Simulation summary

Sc2O3 (scandium(III) oxide) in R-3c, No. 167 | HSE | calculated band gap E_g: 5.99 eV; vs experiment: Sc2O3 (cubic, Ia-3): band gap 6.0 eV
LaLu2SbO6 in R32 | HSE | calculated band gap E_g: 1.83 eV
Ga2AlAs3 in P3m1, No. 156 | B3LYP | calculated band gap E_g: 1.89 eV
NaLiTe2 in P63/mmc, No. 194, at 1.5 GPa | HSE | calculated band gap E_g: 0.50 eV